[PBE0-D3(BJ)//ωB97X-D3(BJ)] gas-phase dissociative ionization e⁻ + AlH(nBu) → AlH + nBu⁺ (rearranged) + 2 e⁻ (remark: not checked against measurements): thermochemical threshold energy at 0 K = 8.92 eV
[PBE0-D3(BJ)//ωB97X-D3(BJ)] gas-phase ion-pair dissociation e⁻ + MoHF4 → MoF4⁺ + H⁻ + e⁻ (remark: not checked against measurements): thermochemical threshold energy at 0 K = 10.56 eV
[PBE0-D3(BJ)//ωB97X-D3(BJ)] gas-phase dissociative ionization e⁻ + ScCl2(OMe) → ScCl(OMe)⁺ + Cl + 2 e⁻ (remark: not checked against measurements): thermochemical threshold energy at 0 K = 11.53 eV
[PBE0-D3(BJ)//ωB97X-D3(BJ)] gas-phase dissociative electron attachment e⁻ + Nb(NtBu)(OH)3 → Nb(NtBu)(OH)2 + OH⁻ (remark: not checked against measurements): thermochemical threshold energy at 0 K = 3.37 eV
[PBE0-D3(BJ)//ωB97X-D3(BJ)] the gas-phase ion-pair formation e⁻ + Si2Cl6 → SiCl3⁺ + SiCl3⁻ + e⁻ (remark: not checked against measurements): thermochemical threshold energy at 0 K = 8.34 eV
[B2GP-PLYP-D3(BJ)//ωB97X-D3(BJ)] capture of a free electron by vapor-phase Y(SH)2 with dissociation to Y(SH)⁻ + SH (remark: not checked against measurements; spin-contaminated): thermochemical threshold energy at 0 K = 3.23 eV
[B2GP-PLYP-D3(BJ)//ωB97X-D3(BJ)] the gas-phase dissociative ionization e⁻ + RuO2I2 → RuOI2⁺ + O + 2 e⁻ (remark: not checked against measurements): thermochemical threshold energy at 0 K = 13.13 eV
[r2SCAN-D4//ωB97X-D3(BJ)] process AuO(g) + e⁻ → Au(g) + O⁺(g) + 2e⁻ (remark: not checked against measurements; includes a large, rough spin-orbit shift): thermochemical threshold energy at 0 K = 16.35 eV
[r2SCAN-D4//ωB97X-D3(BJ)] the gas-phase dissociative electron attachment e⁻ + ZnMe(OH) → ZnMe⁻ + OH (remark: not checked against measurements): thermochemical threshold energy at 0 K = 3.53 eV
[ωB97M-V//ωB97X-D3(BJ)] gas-phase ion-pair dissociation e⁻ + MoSCl3 → MoSCl2⁺ + Cl⁻ + e⁻ (remark: not checked against measurements): thermochemical threshold energy at 0 K = 8.52 eV
[B2GP-PLYP-D3(BJ)//ωB97X-D3(BJ)] gas-phase reaction e + CoCl2Br → CoCl2 + Br⁺ + 2e (remark: not checked against measurements): thermochemical threshold energy at 0 K = 12.83 eV
[r2SCAN-D4//ωB97X-D3(BJ)] gas-phase dissociative electron attachment e⁻ + CoCp(CO)(PH3) → CoCp(PH3)⁻ + CO (remark: not checked against measurements; the double hybrid and the other functionals disagree): thermochemical threshold energy at 0 K = 1.63 eV
[CCSD(T)//ωB97X-D3(BJ)] the gas-phase dissociative ionization e⁻ + Ga(allyl)Me → Ga(allyl) + CH3⁺ + 2 e⁻ (remark: not checked against measurements): thermochemical threshold energy at 0 K = 10.98 eV
[r2SCAN-D4//ωB97X-D3(BJ)] gas-phase ion-pair formation e⁻ + YCl3(OMe2) → YCl2(OMe2)⁺ + Cl⁻ + e⁻ (remark: not checked against measurements): thermochemical threshold energy at 0 K = 7.46 eV
[CCSD(T)//ωB97X-D3(BJ)] the gas-phase dissociative ionization e⁻ + AsH2(NHtBu) → AsH(NHtBu) + H⁺ + 2 e⁻ (remark: not checked against measurements): thermochemical threshold energy at 0 K = 16.47 eV
[B2GP-PLYP-D3(BJ)//ωB97X-D3(BJ)] dissociative electron attachment to gas-phase IrOI2 yielding O⁻ and IrI2 (remark: not checked against measurements): thermochemical threshold energy at 0 K = 3.42 eV
[r2SCAN-D4//ωB97X-D3(BJ)] reaction AlH2(SH)(g) + e⁻ → AlH2⁺(g) + SH(g) + 2e⁻ (remark: not checked against measurements): thermochemical threshold energy at 0 K = 11.28 eV
[B2GP-PLYP-D3(BJ)//ωB97X-D3(BJ)] gas-phase dissociative electron attachment e⁻ + B(allyl)Me2 → B(allyl)Me⁻ + CH3 (remark: not checked against measurements): thermochemical threshold energy at 0 K = 2.59 eV
[CCSD(T)//ωB97X-D3(BJ)] gas-phase ion-pair dissociation e⁻ + TeHCl → TeH⁺ + Cl⁻ + e⁻ (remark: not checked against measurements): thermochemical threshold energy at 0 K = 7.91 eV
[r2SCAN-D4//ωB97X-D3(BJ)] the gas-phase dissociative electron attachment e⁻ + NiCl2(C2H4) → NiCl(C2H4)⁻ + Cl (remark: not checked against measurements; the double hybrid and the other functionals disagree): thermochemical threshold energy at 0 K = 1.08 eV
[ωB97M-V//ωB97X-D3(BJ)] reaction NbO(NH2)2(g) + e⁻ → NbO(NH2)⁺(g) + NH2⁻(g) + e⁻ (remark: not checked against measurements): thermochemical threshold energy at 0 K = 10.70 eV
[PBE0-D3(BJ)//ωB97X-D3(BJ)] the gas-phase dissociative electron attachment e⁻ + As2 → As⁻ + As, parent molecule: diarsenic (remark: not checked against measurements): thermochemical threshold energy at 0 K = 2.93 eV
[r2SCAN-D4//ωB97X-D3(BJ)] gas-phase dissociative electron attachment e⁻ + GaH2(NEt2) → GaH2⁻ + NEt2 (remark: not checked against measurements): thermochemical threshold energy at 0 K = 2.06 eV
[B2GP-PLYP-D3(BJ)//ωB97X-D3(BJ)] gas-phase dissociative electron attachment e⁻ + ZrCpF → ZrF + Cp⁻ (remark: not checked against measurements; a ground state's spin is unsure; spin-contaminated): thermochemical threshold energy at 0 K = 2.99 eV
[r2SCAN-D4//ωB97X-D3(BJ)] gas-phase dissociative ionization e⁻ + GeH3(NEtMe) → GeH2(NEtMe) + H⁺ + 2 e⁻ (remark: not checked against measurements): thermochemical threshold energy at 0 K = 16.78 eV
[ωB97M-V//ωB97X-D3(BJ)] gas-phase ion-pair formation e⁻ + Zn(CH2SiMe3)Cl → Zn(CH2SiMe3)⁺ + Cl⁻ + e⁻ (remark: not checked against measurements): thermochemical threshold energy at 0 K = 8.01 eV
[B2GP-PLYP-D3(BJ)//ωB97X-D3(BJ)] GeF2(NH2)⁻ formation by electron attachment to gas-phase GeF3(NH2) with loss of a neutral fluorine atom (remark: not checked against measurements): thermochemical threshold energy at 0 K = 2.59 eV
[CCSD(T)//ωB97X-D3(BJ)] the gas-phase dissociative ionization e⁻ + RuI(CO) → Ru(CO)⁺ + I + 2 e⁻ (remark: not checked against measurements; a ground state's spin is unsure): thermochemical threshold energy at 0 K = 10.04 eV
[B2GP-PLYP-D3(BJ)//ωB97X-D3(BJ)] the gas-phase dissociative ionization e⁻ + RhH(PF3)2 → Rh(PF3)2 + H⁺ + 2 e⁻ (remark: not checked against measurements): thermochemical threshold energy at 0 K = 16.30 eV
[CCSD(T)//ωB97X-D3(BJ)] the gas-phase ion-pair formation e⁻ + HfH(NMe2) → Hf(NMe2)⁺ + H⁻ + e⁻ (remark: not checked against measurements; the spin-orbit correction may lower a closed shell slightly too much; spin-contaminated): thermochemical threshold energy at 0 K = 8.16 eV
[r2SCAN-D4//ωB97X-D3(BJ)] gas-phase dissociative ionization e⁻ + Al(EtCp) → Al⁺ + EtCp + 2 e⁻ (remark: not checked against measurements): thermochemical threshold energy at 0 K = 9.96 eV
[B2GP-PLYP-D3(BJ)//ωB97X-D3(BJ)] gas-phase dissociative electron attachment e⁻ + YH(OMe)2 → YH(OMe)⁻ + OCH3 (remark: not checked against measurements): thermochemical threshold energy at 0 K = 4.20 eV